Computed values

When Ba3La2Ge2Se4 in R3m, no. 160 is calculated with r²SCAN+rVV10, the modulus of rigidity is 25 GPa and the elastic modulus (E) is 64 GPa. When Gd2Po2O7 in Fd-3m, no. 227 is calculated with r2SCAN, the cell volume per atom is 15 Å³/atom.